Simulation summary

DFT-r2SCAN gives a two-dimensional structure of TaSnSe4 a work function of 5.3 eV. optB88-vdW gives TaSi2C2Sn (Imm2) (remark: doubtful: it includes the strain energy of another functional's geometry) an E_f of 0.3 eV atom⁻¹. DFT-PBE predicts that LiAlO2 (#194) has an energy relative to the P3m1 phase of -32.92 meV atom⁻¹. GW (G0W0@PBE) predicts that antifluorite Na2S (Fm-3m) (-1.6% biaxial strain in the (001) plane) has a calculated minimum direct band gap of 4.240 eV. DFT-PBEsol gives NaMgAlO3 (#15) a lowest zone-center optical phonon frequency (negative if imaginary) of -145.3 1/cm. LAK predicts that NaAg2PS4 (#121) (remark: doubtful: it includes the strain energy of another functional's geometry) has an E_f of -0.6 eV atom⁻¹. DFT-r2SCAN predicts that Ta2O5 (Cmmm) (-1.5% uniaxial strain along [100]) has a harmonic mean of the directional hole effective masses of 2.208 mₑ. PBE+D3(BJ) predicts that Zr3Se2S4 (#2) has a harmonic mean of the directional hole effective masses of 0.505 mₑ. DFT-PBEsol gives MgCd2ZnO4 (#6) ((001)-plane biaxial strain: +2.4%) a calculated energy gap of 0.5 eV. DFT-PBE gives HfCo2Cu (#156) (lattice parameters set to TiCo2Cu values) a density of states within about 0.2 eV of the Fermi energy of 0.737 states/eV per atom, an average v_F of 3.210 10⁵ m/s, a near-E_F spin polarization of -35.60 % and a maximum atom-resolved spin moment of 1.621 Bohr magnetons. DFT-PBEsol gives orthorhombic BaCl2 (#62) a calculated minimum direct band gap of 4.881 eV. DFT-PBEsol predicts that ordered Hf0.5Zr0.5O2 (#65) ((001)-plane biaxial strain: -1%) has a strain energy E_s of 3.085 meV atom⁻¹ and an average in-plane stress (σ_xx + σ_yy)/2 (tensile > 0) of -3.698 GPa. PET-MAD-S 1.6 (machine-learned potential) predicts that TlNbCGe (R3m) (remark: without LO-TO splitting) has a maximum zone-center phonon frequency (no LO-TO splitting) of 619 1/cm. MACE-MPA-0 (machine-learned potential) predicts that CaMgCuS3 (#174) (+3% strain along the [0001] axis, no transverse cell relaxation) has a strain energy E_s of 5.501 meV atom⁻¹ and a longitudinal stress in uniaxial tension (+) or compression (−) of 2.681 GPa. DFT-PBEsol gives zb-CrSb a net spin moment of 1.5 μB per atom. MACE-MPA-0 (machine-learned potential) predicts that Mg3FeF8 (#65) (+5.4% shear, axes [010] and [100]) has a strain energy E_s of 2.509 meV atom⁻¹ and a stress in shear of 1.258 GPa.